Computed values

[r2SCAN] CeRu2P2 (#139): incompressibility = 140 GPa
[PBE] SmTc2 (P63/mmc) (remark: 4f moments left out): total magnetic moment per atom = 0.0 μB per atom
[r2SCAN] Hf2Nb3Ni6Ir9 (R-3m): calculated bandgap = 0.0 eV
[r2SCAN] shandite Co3InSnS2: total magnetic moment per atom = 0.0 μB per atom
[r2SCAN] Ag2Se (P21/c): enthalpy of formation = -0.1 eV/atom; vs experiment: Ag2Se (α, P212121): formation enthalpy = -38.7 kJ/mol (298 K, from 1045-1166 K vapour pressures, torsion Knudsen)
[r2SCAN] Ba3CaRu2O9 (#164): enthalpy of formation = -2.4 eV/atom
[r²SCAN+U (U by linear response)] Li4MnFe3O8 (C2/m): r2SCAN+U band gap (on-site term only, from r2SCAN linear response) = 1.74 eV
[r2SCAN] Na3ZnO(PO4) (#4): crystallographic density D_x = 3.08 g/cm3, energy above the convex hull of competing phases = 71 meV per atom, cohesive energy per atom = 4.38 eV/atom